At the r²SCAN+rVV10 with HSE06 band edges level, β-Mo2N (001) on top of cubic BaZrO3 (100) (remark: this method failed a lab check: a barrier's change between two metals on one substrate) shows a ΦBn of 0.996 eV and a ΦBp of 3.68 eV. At the r²SCAN+rVV10 with HSE06 band edges level, fcc Ag (111) on top of perovskite GdGaO3 (100) (remark: this method failed a lab check: a barrier's change between two metals on one substrate; 4f levels left out) shows a ΦBn of 1.89 eV and a ΦBp of 3.94 eV. According to r²SCAN+rVV10 with HSE06 band edges, fcc Ag (111) on top of zinc-blende AlSb (111)B, fit 2 (remark: this method failed a lab check: a barrier's change between two metals on one substrate) has a ΦBn of 1.17 eV and a ΦBp of 0.384 eV. According to r²SCAN+rVV10 with HSE06 band edges, cubic Fe (110) on top of rhombohedral CdCl2 (0001), fit 2 (remark: this method failed a lab check: a barrier's change between two metals on one substrate) has a ΦBn of 0.693 eV and a ΦBp of 4.17 eV. According to r²SCAN with hybrid band edges, amorphous Si0.7Lu0.3O1.13N0.48 on 4H-SiC (remark: a learned potential made the glass; this method failed a lab check: barrier for electrons) has a CBO (Si0.7Lu0.3O1.13N0.48 relative to 4H-SiC) of 1.82 eV. At the r²SCAN+rVV10 with HSE06 band edges level, monolayer PtSe2 on Bi(01-12) (remark: this method failed a lab check: a barrier's change between two contacts, against spectra) shows a ΦBn of 0.633 eV and a ΦBp of 1.11 eV. According to r²SCAN+rVV10 with HSE06 band edges, I4/mmm MoSi2(001) on Fm-3m KCl(100) (remark: this method failed a lab check: a barrier's change between two metals on one substrate) has a ΦBn of 3.72 eV and a ΦBp of 2.88 eV. At the r²SCAN+rVV10 with HSE06 band edges level, Fm-3m Co2FeAl(111) on P63/mmc BN(0001) (remark: this method failed a lab check: a barrier's change between two metals on one substrate) shows a ΦBn of 1.91 eV and a ΦBp of 3.61 eV. According to r²SCAN+rVV10 with HSE06 band edges, an Au (111) contact to 1L-Sb2Te3 (remark: this method failed a lab check: a barrier's change between two contacts, against spectra) has a ΦBn of -0.0851 eV and a ΦBp of 0.819 eV. At the r²SCAN+rVV10 with HSE06 band edges level, P6/mmm YCu5(10-10) on Fd-3m Ge(100) (remark: this method failed a lab check: a barrier's change between two metals on one substrate) shows a ΦBn of 0.625 eV and a ΦBp of 0.0461 eV. According to r²SCAN+rVV10 with HSE06 band edges, P63/mmc MnAs(10-10) on F-43m GaP(100), fit 2 (remark: this method failed a lab check: a barrier's change between two metals on one substrate) has a ΦBn of 1.50 eV and a ΦBp of 0.708 eV. At the r²SCAN+rVV10 with HSE06 band edges level, Pm-3m TmIn3(100) on Fm-3m BaS(100) (remark: this method failed a lab check: a barrier's change between two metals on one substrate; 4f levels left out) shows a ΦBn of 0.208 eV and a ΦBp of 2.86 eV. According to r²SCAN+rVV10 with HSE06 band edges, tetragonal Ta2Ni (101) on top of hexagonal AlN (10-10) (remark: this method failed a lab check: a barrier's change between two metals on one substrate) has a ΦBn of 2.39 eV and a ΦBp of 3.26 eV. According to r²SCAN+rVV10 with HSE06 band edges, body-centered tetragonal In (001) on top of cubic RbI (100) (remark: this method failed a lab check: a barrier's change between two metals on one substrate) has a ΦBn of 2.05 eV and a ΦBp of 2.55 eV. According to r²SCAN+rVV10 with HSE06 band edges, a TaS2 contact to 1L-ZrSe2 (remark: this method failed a lab check: a barrier's change between two contacts, against spectra) has a ΦBn of 0.985 eV and a ΦBp of 0.0572 eV. At the r²SCAN+rVV10 with HSE06 band edges level, cubic Ca (111) on top of cubic CaO (100) (remark: this method failed a lab check: a barrier's change between two metals on one substrate) shows a ΦBn of 0.975 eV and a ΦBp of 4.34 eV. According to r²SCAN+rVV10 with HSE06 band edges, W (110) on top of Al-ended LiAlO2 (101) (γ-LiAlO2 structure) has a ΦBn of 2.94 eV. According to r²SCAN+rVV10 with HSE06 band edges, a NbSe2 contact to 1L-GaTe (remark: this method failed a lab check: a barrier's change between two contacts, against spectra) has a ΦBn of 1.65 eV and a ΦBp of 0.469 eV. At the r²SCAN with HSE06 band edges level, BAs (110) with a TiSi2 overlayer (remark: this method failed a lab check: a barrier's change between two contacts on one III–V crystal; this method failed a lab check: a barrier's change between two nitrides or other such compounds on Si or Ge) shows a ΦBn of 1.33 eV and a ΦBp of 0.429 eV. At the r²SCAN+rVV10 with HSE06 band edges level, cubic CoSi2 (111) on top of trigonal MgO2H2 (0001) (remark: this method failed a lab check: a barrier's change between two metals on one substrate) shows a ΦBn of 5.27 eV and a ΦBp of 1.27 eV. According to r²SCAN+rVV10 with HSE06 band edges, trigonal ZrTe2 (0001) on top of tetragonal SnO2 (110) (remark: this method failed a lab check: a barrier's change between two metals on one substrate) has a ΦBn of -0.226 eV and a ΦBp of 3.08 eV. At the r²SCAN with HSE06 band edges level, InAs (110) with a NiGa overlayer (remark: this method failed a lab check: a barrier's change between two contacts on one III–V crystal; this method failed a lab check: a barrier's change between two nitrides or other such compounds on Si or Ge) shows a ΦBn of -0.445 eV and a ΦBp of 0.695 eV. At the r²SCAN+rVV10 with HSE06 band edges level, P63/mmc Hf(0001) on P63mc AlN(0001)A, fit 3 (remark: this method failed a lab check: a barrier's change between two metals on one substrate) shows a ΦBn of 2.66 eV and a ΦBp of 2.99 eV. At the r²SCAN+rVV10 with HSE06 band edges level, 1T-PdTe2 (0001) on top of ε-ZnO2H2 (001) (remark: this method failed a lab check: a barrier's change between two metals on one substrate) shows a ΦBn of 2.02 eV and a ΦBp of 2.90 eV. According to r²SCAN+rVV10 with HSE06 band edges, Fm-3m LaH2(110) on C2/c Nb2O5(100) (remark: this method failed a lab check: a barrier's change between two metals on one substrate) has a ΦBn of 0.255 eV and a ΦBp of 3.85 eV. At the r²SCAN+rVV10 with HSE06 band edges level, hexagonal Tm (0001) on top of hexagonal AlN (0001)A (remark: this method failed a lab check: a barrier's change between two metals on one substrate; 4f levels left out) shows a ΦBn of 2.86 eV and a ΦBp of 2.79 eV. According to r²SCAN+rVV10 with HSE06 band edges, rock-salt LaBi (100) on top of cubic Li3Sb (110), fit 2 (remark: this method failed a lab check: a barrier's change between two metals on one substrate) has a ΦBn of 0.544 eV and a ΦBp of 0.484 eV. According to r²SCAN+rVV10 with HSE06 band edges, Re(0001) on ZnWO4(010) (wolframite structure) has a ΦBn of 0.572 eV. At the r²SCAN+rVV10 with HSE06 band edges level, Ga(010) on YVO4(100) (zircon structure) shows a ΦBn of 0.335 eV. According to r²SCAN+rVV10 with HSE06 band edges, tetragonal WSi2 (001) on top of hexagonal AlN (10-10) (remark: this method failed a lab check: a barrier's change between two metals on one substrate) has a ΦBn of 2.23 eV and a ΦBp of 3.41 eV. According to r²SCAN+rVV10 with HSE06 band edges, P6/mmm TiB2(0001) on F-43m ZnS(110) (remark: this method failed a lab check: a barrier's change between two metals on one substrate) has a ΦBn of 0.712 eV and a ΦBp of 2.69 eV. According to r²SCAN with hybrid band edges, the a-Zr0.6Al0.4O1.8/4H-SiC interface (remark: a learned potential made the glass; this method failed a lab check: barrier for electrons) has a CBO (Zr0.6Al0.4O1.8 relative to 4H-SiC) of 0.502 eV.